{"compound": "C₃W₂Zr₂", "space_group": "No. 160", "system": "vanadium on the W site (site 1 of 2), 1 in 8", "method": "DFT-LDA", "remark": "doubtful: it includes the strain energy of another functional's geometry", "substitutional energy [eV]": -0.44}